Simulation summary

Within LDA, Fe$_{4}$ZnGa (space group C2/m) (spins up-up-down) is found to have a net spin moment of 0.50 μB/atom. Within r²SCAN, CsIBr$_{6}$ (space group C2/m) is found to have a d$_{min}$(Cs–any atom) of 3.646 Å. Co$_{5}$Ni (space group Cmmm) was studied in GGA-PBEsol, where its ΔE$_{f}$ equals 0.01 eV per atom. Mo$_{5}$RuGe$_{2}$ (space group P-4m2) was studied in GGA-PBEsol, where its K$_{0}$ equals 259 GPa. Sc2OIBr (space group C2/m) was studied in r²SCAN+D3(BJ) (remark: doubtful: the gap is so narrow that the bands may be inverted), where its directional harmonic mean hole mass ⟨1/m$_{h}$*⟩⁻¹ equals 2.308 m_e. Within GGA-PBEsol, Ni$_{3}$CuAl$_{2}$ (space group P3m1) is found to have a ΔE$_{f}$ of -0.19 eV per atom. C$_{6}$Cl$_{2}$N$_{4}$S$_{2}$ (space group P2$_{1}$/c) was studied in HSE06+D3, where its computed band-gap energy equals 1.94 eV. Ca$_{3}$HfTiO$_{7}$ (space group I4mm) (at 12 GPa) was studied in r²SCAN, where its electron band mass equals 0.66 m_e. C$_{13}$H$_{10}$N$_{4}$O$_{5}$ (space group C2) (+1.5% biaxial strain in the (010) plane) was studied in rVV10, where its energy difference ΔE with respect to the unstrained lattice equals 0.447 meV per atom and its mean in-plane stress σ$_{∥}$ (positive = tensile) equals 0.483 GPa. Within r²SCAN, VPt$_{3}$Zn$_{2}$ (space group P4/mmm) is found to have an electronic DOS in a window of about ±0.2 eV centered on the Fermi energy of 0.506 states/eV per atom. NiAuCo$_{3}$In (space group P-6m2) was studied in TM, where its ΔE$_{f}$ equals 0.23 eV per atom. Within PET-MAD-S 1.6 (machine-learned potential), Nb2V2Pt (space group Pm) (Pm order with 52% unlike pairs) is found to have a cell volume per atom of 15.6 A^3/atom. Within GGA-PBEsol, AuSi$_{4}$As$_{2}$ (space group C2/m) is found to have an electronic DOS in a window of about ±0.2 eV centered on the Fermi energy of 0.285 states/eV per atom. Within r²SCAN, Ruddlesden-Popper Ba$_{2}$SnO$_{4}$ (space group I4/mmm) (+2% uniaxial strain along [110], other dimensions held) is found to have an electron band mass of 0.39 m_e. Si3Ge7 (space group I-4m2) was studied in GGA-PBEsol (remark: doubtful: the gap is so narrow that the bands may be inverted), where its electron band mass equals 0.27 m_e. Zr2Co2Ni (space group Immm) was studied in EAM (force field), where its cell volume per atom equals 15.1 A^3/atom. PdAg2CuIn2 (space group P3m1) was studied in GGA-PBEsol, where its ΔE$_{f}$ equals -0.15 eV per atom. Within r²SCAN, Rh$_{2}$CoPtAl$_{4}$ (space group R-3m) (-2% biaxial strain in the (0001) plane) (remark: doubtful) is found to have a cell volume per atom of 12.8 A^3/atom. In the lab, YTaO4 (M fergusonite (monoclinic)) at ambient pressure shows a highest zone-centre phonon of 825 cm⁻¹ (Raman-active modes only, Raman spectroscopy). YTaO$_{4}$ (space group P-4m2) (at 10 GPa) was studied in GGA-PBEsol (remark: without LO-TO splitting), where its ω$_{max}$(Γ) equals 705 cm-1. Within MACE-MPA-0 (machine-learned potential), Sc$_{2}$CoAl (space group P4/mmm) is found to have an arithmetic mean of the Voigt and Reuss shear moduli of 48.20 GPa, a Young's modulus E in the Hill approximation of 122.5 GPa, a C$_{11}$ of 145.3 GPa, a C$_{12}$ of 60.27 GPa, a C$_{13}$ of 68.70 GPa and a C$_{33}$ of 119.2 GPa. Within r²SCAN, Fe$_{3}$CoNi$_{8}$ (space group C2/m) is found to have an electronic DOS in a window of about ±0.4 eV centered on the Fermi energy of 0.569 states/eV per atom, a near-E$_{F}$ spin polarization of -51.42 % and a largest local magnetic moment (spin contribution) of 3.095 μB. Within vdW-DF-C09, CsK3S2 (space group Ibam) (remark: doubtful: it includes the strain energy of another functional's geometry) is found to have an energy difference ΔE with respect to the P-4m2 ordered configuration of -10.42 meV per atom. Within GGA-PBEsol, Hf4MnFe3 (space group P4/mmm) (at 4 GPa) is found to have a net spin moment of 0.00 μB/atom. Within MACE-MPA-0 (machine-learned potential), Sc$_{2}$In$_{2}$AlN$_{5}$ (space group R-3m) (R-3m order with 0% unlike pairs) is found to have a cell volume per atom of 11.5 A^3/atom.